LAK on r2SCAN geometries predicts that a Zn atom (bonded to 4 O; 2.77 Å from the defect) at an O vacancy (charge 0; the missing O was bonded to 1 In and 3 Zn; nearest metals In at 1.2 Å, Zn at 2.0 Å, Zn at 2.4 Å, Zn at 2.8 Å and Zn at 3.3 Å) in a-In–Ga–Zn–O with cation ratio In:Ga:Zn = 3:1:1 (remark: such values missed their lab check; a learned potential made the glass) has a zinc-67 quadrupolar coupling C_Q of 27.0 MHz.
HSE06 on r2SCAN geometries gives a Zn atom (bonded to 4 O; 1.99 Å from the defect) at an O vacancy (charge +2; the missing O was bonded to 1 In and 3 Zn; nearest metals Zn at 2.0 Å, Zn at 2.0 Å, Zn at 2.3 Å, In at 2.7 Å and In at 3.3 Å) in amorphous In-Zn oxide (In:Zn = 2:1) (remark: such values missed their lab check; a learned potential made the glass) a zinc-67 quadrupolar coupling C_Q of -22.5 MHz.
LAK on r2SCAN geometries gives a Zn atom (bonded to 4 O at 1.93 to 2.09 Å) (the lower in coupling of 2 such) in a-In–Ga–Zn–O with cation ratio In:Ga:Zn = 1:1:2 (defect-free, quenched sample 6) (remark: such values missed their lab check; a learned potential made the glass) a zinc-67 quadrupolar coupling C_Q of 18.5 MHz.
HSE06 on r2SCAN geometries predicts that a Zn atom (bonded to 4 O; 3.51 Å from the defect) at an O vacancy (charge 0; the missing O was bonded to 3 In; nearest metals In at 1.8 Å, In at 1.9 Å, In at 2.5 Å, In at 3.2 Å and Zn at 3.5 Å) in a-In–Ga–Zn–O with cation ratio In:Ga:Zn = 2:1:2 (remark: such values missed their lab check; a learned potential made the glass) has a zinc-67 quadrupolar coupling C_Q of 17.1 MHz.
HSE06 on r2SCAN geometries predicts that a Zn atom (bonded to 4 O; to 3 O without the defect; 3.43 Å from the defect) at interstitial H (charge +1; as a hydroxyl; nearest metals Ga at 2.3 Å, Zn at 2.5 Å, In at 2.6 Å, Ga at 2.8 Å and Zn at 3.4 Å) in amorphous InGaZnO4 of low density (5.24 g/cm³) (remark: such values missed their lab check; a learned potential made the glass; includes a lasting rearrangement of the glass; the sign means little, as η is near 1) has a zinc-67 quadrupolar coupling C_Q of -27.6 MHz.
HSE06 on r2SCAN geometries predicts that a Zn atom (bonded to 4 O at 1.93 to 1.98 Å) in a-In–Ga–Zn–O with cation ratio In:Ga:Zn = 3:1:2 (defect-free, quenched sample 6) (remark: such values missed their lab check; a learned potential made the glass; the sign means little, as η is near 1) has a zinc-67 quadrupolar coupling C_Q of -21.2 MHz.
LAK on r2SCAN geometries predicts that a Zn atom (bonded to 4 O; 3.34 Å from the defect) at interstitial H (charge -1; as H on metal; nearest metals Zn at 1.7 Å, In at 1.8 Å, Zn at 2.5 Å, In at 2.8 Å and Zn at 3.3 Å) in In-Zn-O in the amorphous phase (In:Zn at. ratio 1:1) (remark: such values missed their lab check; a learned potential made the glass; usually not the lowest form at this charge) has a zinc-67 quadrupolar coupling C_Q of -18.0 MHz.
HSE06 on r2SCAN geometries predicts that a Zn atom (bonded to 4 O at 1.87 to 2.05 Å) in Ga-Zn-O in the amorphous phase (Ga:Zn at. ratio 1:2) (defect-free, quenched sample 1) (remark: such values missed their lab check; a learned potential made the glass) has a zinc-67 quadrupolar coupling C_Q of -24.0 MHz.
r²SCAN predicts that a Zn atom (bonded to 5 O; to 4 O without the defect; 2.65 Å from the defect) at interstitial H (charge -1; as a hydroxyl; nearest metals Zn at 2.5 Å, Zn at 2.6 Å, In at 2.7 Å, In at 2.8 Å and Zn at 2.9 Å) in amorphous In-Ga-Zn oxide (In:Ga:Zn = 1:1:4) (remark: such values missed their lab check; a learned potential made the glass; it may ionize in a larger cell; metals trap two of the electrons, and in HSE06 such forms are almost never as stable as charge +1) has a zinc-67 quadrupolar coupling C_Q of -22.1 MHz and an electric field gradient asymmetry parameter of 0.66.
r²SCAN predicts that a Zn atom (neighbours O at 1.79, 1.92 and 1.98 Å; nearest metal Zn at 2.58 Å; 2.53 Å from the defect) at an O vacancy (charge +2; the missing O was bonded to 4 Zn; nearest metals Zn at 2.4 Å, Zn at 2.5 Å, Zn at 2.5 Å, Zn at 2.6 Å and Zn at 2.8 Å) in amorphous In-Zn oxide (In:Zn = 1:3) (remark: such values missed their lab check; a learned potential made the glass) has a zinc-67 quadrupolar coupling C_Q of 49.9 MHz and an electric field gradient asymmetry parameter of 0.74.
r²SCAN predicts that a Zn atom (bonded to 4 O; 3.58 Å from the defect) at an O vacancy (charge 0; the missing O was bonded to 2 In and 2 Zn; nearest metals In at 2.1 Å, Zn at 2.1 Å, Zn at 2.6 Å, In at 3.2 Å and In at 3.5 Å) in a-In–Ga–Zn–O with cation ratio In:Ga:Zn = 4:2:3 (remark: such values missed their lab check; a learned potential made the glass; it may ionize in a larger cell; includes a lasting rearrangement of the glass) has a zinc-67 quadrupolar coupling C_Q of -14.8 MHz and an electric field gradient asymmetry parameter of 0.18.
HSE06 on r2SCAN geometries gives a Zn atom (bonded to 5 O; 2.86 Å from the defect) at an O vacancy (charge 0; the missing O was bonded to 4 In; nearest metals In at 1.7 Å, In at 1.8 Å, In at 2.5 Å, Zn at 2.9 Å and In at 2.9 Å) in amorphous In-Zn oxide (In:Zn = 1:2) (remark: such values missed their lab check; a learned potential made the glass; includes a lasting rearrangement of the glass) a zinc-67 quadrupolar coupling C_Q of 13.7 MHz.